Computed values

PBEsol run on body-centered cubic Ta, -1% uniaxial deformation along [001] finished: (ρλ)_ab = 4.171 10⁻¹⁶ Ω m², ρ0λ along c = 3.994 10⁻¹⁶ Ω m², energy relative to the unstrained structure = 0.931 meV/atom, uniaxial tensile stress (negative in compression) = -1.597 GPa
LDA run on Mo1 P1 in P-6m2 finished: (ρλ)_ab = 12.47 10⁻¹⁶ Ω m², ρ0λ along c = 8.954 10⁻¹⁶ Ω m²
r2SCAN run on Ir1 Pd1 in R-3m finished: (ρλ)_ab = 4.845 10⁻¹⁶ Ω m², ρ0λ along c = 4.446 10⁻¹⁶ Ω m²
r2SCAN run on Mo1 Sb1 Si1 in I4mm finished: (ρλ)_ab = 11.47 10⁻¹⁶ Ω m², ρ0λ along c = 8.353 10⁻¹⁶ Ω m²
PBEsol run on Au2 Cu2 Sr1 Y1 in P-3m1 finished: (ρλ)_ab = 10.60 10⁻¹⁶ Ω m², ρ0λ along c = 19.27 10⁻¹⁶ Ω m², Poisson's ratio (Hill) = 0.370, polycrystalline longitudinal elastic wave velocity vl = 3.260 km/s, transverse acoustic velocity vT in polycrystalline form = 1.482 km/s, Debye temperature (elastic) = 179.3 K
PBEsol run on C3 Hf2 W1 in P-3m1 finished: (ρλ)_ab = 18.96 10⁻¹⁶ Ω m², ρ0λ along c = 17.74 10⁻¹⁶ Ω m², Poisson's ratio (Hill) = 0.211, polycrystalline longitudinal elastic wave velocity vl = 6.432 km/s, transverse acoustic velocity vT in polycrystalline form = 3.893 km/s, Debye temperature (elastic) = 568.5 K
PBEsol run on Pd1 Si1 Ti1 in P63mc finished: (ρλ)_ab = 29.52 10⁻¹⁶ Ω m², ρ0λ along c = 29.78 10⁻¹⁶ Ω m², Poisson's ratio (Hill) = 0.311, polycrystalline longitudinal elastic wave velocity vl = 6.142 km/s, transverse acoustic velocity vT in polycrystalline form = 3.216 km/s, Debye temperature (elastic) = 435.9 K
r2SCAN run on TiCoAgCu in P4mm, at 4 GPa finished: (ρλ)_ab = 10.34 10⁻¹⁶ Ω m², ρ0λ along c = 12.01 10⁻¹⁶ Ω m²